DFT results

Si4Ge3C (space group P-43m) by GFN1-xTB (tight binding) -> near-Fermi-level density of states (DOS, window half-width ≈ 0.4 eV) 0.167 states/eV per atom, G_VRH 46.54 GPa, isotropic Young's modulus in the Voigt–Reuss–Hill (VRH) scheme 120.8 GPa, mixing energy relative to SiGe and SiC in the F-43m structure 138.2 meV per atom, Poisson's ratio (Voigt–Reuss–Hill average) 0.298, empirical-model Hv 7.028 GPa
Mg2Sr Laves phase by PBEsol -> near-Fermi-level density of states (DOS, window half-width ≈ 0.4 eV) 0.735 states/eV per atom
ordered Ge1.5Si1.5N4 (space group R3), germanium-site antimony, on 1 of 6 sublattice sites by MACE-MPA-0+D3(BJ) (machine-learned potential) -> ΔE_sub 2.53 eV
Sn3S3TeSe2, nanosheet by HSE03 -> calculated Eg 1.01 eV